Calculated properties

r2SCAN on r2SCAN+rVV10 geometries predicts that a surface Co atom (bonded to H and 9 Co; level with the adsorbate-free surface's top heavy atom; one of 2 alike) beside reacted SiHMe3 (split into C3H9Si (on Co) and H (on Co)) on bare Co(0001) (coverage 1.19 per nm²) (remark: other products may be lower) has an initial-state Bader charge of Co (no core hole) of 0.07 e, a net Bader charge of the core-ionized cobalt atom, core-hole charge included of -0.05 e, a local spin magnetic moment on Co in the ground state of 1.81 μB and a Co atomic spin moment (core-hole state) of 0.47 μB.